Q: What does PBEsol give for NaGaSe2 [I4/mcm]?
A: The ΔE_f is -0.84 eV per atom.

Q: What does PET-MAD-S 1.6 (machine-learned potential) give for In3GaTe4 [I422]?
A: The ΔE_f is -0.33 eV per atom.

Q: What does SevenNet-0 (machine-learned potential) give for δ-tantalum nitride?
A: The ΔE_f is -0.90 eV per atom.
As measured, TaN (phase not stated) has a formation enthalpy of -58.2 kcal/mol (298 K).

Q: What does PBE give for BaCaTi2O6 [Pmm2] (remark: doubtful: it includes the strain energy of another functional's geometry)?
A: The ΔE_f is -3.08 eV per atom.

Q: What does RPBE give for GeSb₂Se₄ [I4̄m2, no. 119]?
A: The ΔE_f is -0.13 eV per atom.

Task: estimate the PBE+U result for strontium cobalt tantalum oxide (Sr₃CoTa₂O₉) [C2, no. 5].
Answer: ΔE_f -3.19 eV per atom

Q: What does LDA give for titanium vanadium silicide (TiVSi₂) [Pmm2, no. 25]?
A: The ΔE_f is -0.48 eV per atom.

Task: estimate the r²SCAN result for ZrGe₃O₈ [C222, no. 21] (remark: doubtful: it includes the strain energy of another functional's geometry).
Answer: ΔE_f -2.15 eV per atom

Q: What does vdW-DF-cx give for Cd3Sn2MgO6 [P4mm] (remark: doubtful: it includes the strain energy of another functional's geometry)?
A: The ΔE_f is -1.30 eV per atom.

Q: What does LDA give for YRh5 [P6/mmm] (remark: doubtful: it includes the strain energy of another functional's geometry)?
A: The ΔE_f is -0.27 eV per atom.

Q: What does PBE give for Mo₂Nb₄C₃N₃ [P3m1, no. 156]?
A: The ΔE_f is -0.65 eV per atom.

Q: What does PBEsol give for ordered Mg₀.₅Cd₀.₅O [P3m1, no. 156]?
A: The ΔE_f is -1.80 eV per atom.

Q: What does PBEsol give for Cr3SnP [P-421m] (remark: doubtful)?
A: The ΔE_f is 0.12 eV per atom.

Task: estimate the LDA result for ordered GaP₀.₅As₀.₅ [Pm, no. 6] (Pm-type order, 56% pairs of dissimilar atoms).
Answer: ΔE_f -0.36 eV per atom

Task: estimate the PBE result for potassium metathioborate [R3m, no. 160].
Answer: ΔE_f -0.23 eV per atom

Q: What does SevenNet-0 (machine-learned potential) give for GeSiCSn [Pmm2] (remark: doubtful: it relaxed to a cell whose proportions differ from the given one's by over 8%)?
A: The ΔE_f is 0.34 eV per atom.

Q: What does MACE-MPA-0 (machine-learned potential) give for Ga5AsSb4 [Imm2]?
A: The ΔE_f is -0.18 eV per atom.

Task: estimate the optB88-vdW result for TiNiGeSi [Pm, no. 6] (remark: doubtful: it includes the strain energy of another functional's geometry).
Answer: ΔE_f -0.33 eV per atom

Task: estimate the PBE result for Ru₄GePb [P6̄, no. 174].
Answer: ΔE_f 0.45 eV per atom

Q: What does PBE give for the Hf-Mn compound HfMn [Pm3̄m, no. 221]?
A: The ΔE_f is -0.16 eV per atom.

Q: What does PET-MAD-S 1.6 (machine-learned potential) give for GaTe [F-43m] (remark: doubtful: it includes the strain energy of another functional's geometry)?
A: The ΔE_f is -0.08 eV per atom.
Experiment gives GaTe (C2/m) a formation enthalpy of -78 kJ/mol (298 K, calorimetry).

Task: estimate the PBE result for hafnium chromium nitride (HfCrN₂) [P3̄m1, no. 164].
Answer: ΔE_f -0.87 eV per atom

Task: estimate the PBEsol result for K₃SbO₄ [I4̄3m, no. 217].
Answer: ΔE_f -1.56 eV per atom

Q: What does PBEsol give for the Co-Rh compound Co₂Rh [I4/mcm, no. 140]?
A: The ΔE_f is 0.45 eV per atom.